DFT results

[r²SCAN+SOC] AgInBi(001) surface in Immm, 5.9 Å slab: DOS within ~0.2 eV of EF = 0.615 states/eV per atom
[TM] Sc₂Pd₅Au₅ in C2/m: DOS within ~0.4 eV of EF = 0.325 states/eV per atom
[DFT-r2SCAN] NbRh₅, (100)-oriented slab, thickness: approx. 8 Å: DOS within ~0.2 eV of EF = 1.266 states/eV per atom
[PET-OMAD-S (machine-learned potential)] HfPd₂Ag in P4/mmm, zirconium substituting for hafnium (Zr_{Hf}), 1 in every 8 substituted: substitution energy = 0.1 eV
[SG4] Mg3Cd3SeSTe4 in Cm: calculated Eg = 1.1 eV
[WC] La₃Pt₂Cu₄(001) surface in C2/m, 8.0 Å slab: surface energy σ = 1.3 J/m^2
[DFT (LDA)] Zr₅MoRh₄ in P4/mmm: DOS within ~0.2 eV of EF = 0.829 states/eV per atom
[PET-OMat-S (machine-learned potential)] La₂CSe in R3̄m: Voigt–Reuss–Hill shear modulus = 43.43 GPa, E_Hill = 109.4 GPa, Poisson's ratio from the Hill-averaged bulk and shear moduli = 0.260, vL (polycrystal) = 4.650 km/s, speed of sound (shear waves, polycrystal) = 2.650 km/s, ΘD (elastic) = 300.9 K
[r²SCAN+SOC] Au8Sn in I4/mmm: atomic volume = 18 Å3/atom
[DFT-PBEsol] MgZn₂HgSe₂Te₂ in Pm: Zn–neighbour distance averaged over the 4 closest atoms = 2.570 angstrom, Mg–neighbour distance averaged over the 4 closest atoms = 2.658 angstrom
[DFT-HSE06] BaTiO₃ in Pm, germanium substituting for oxygen (Ge_{O}) (next to 1 Ti), 1 in every 18 substituted: calculated maximum bandgap in the neighbourhood of the Fermi energy = 1.690 eV, calculated electronic gap between occupied and empty levels = 1.356 eV; vs experiment: undoped BaTiO3 (P4mm): band gap 3.25 eV
[DFT-r2SCAN] MoAl₄(100) surface in I4/m, 9.8 Å slab: average nearest-neighbor distance = 2.660 angstrom, film thickness t from the outermost nuclear positions = 9.305 angstrom, minimum nearest-neighbour distance = 2.616 angstrom